## Ir (space group Fm-3m), cleavage through a sheet of Cu on Ir sites in the (111) plane, 3.91 Cu per nm² or 1 per 4 primitive cells of the plane, neutral cell, cut between atomic planes 2.22 Å apart
DFT (r2SCAN) results
remark: not checked against measurements
change in rigid work of separation per Cu atom relative to the pure crystal: -0.16 eV
theoretical cohesive strength for rigid-block separation: 40.0 GPa
change in peak cohesive stress (σ_max − σ_max,pure)/σ_max,pure: -5.8 %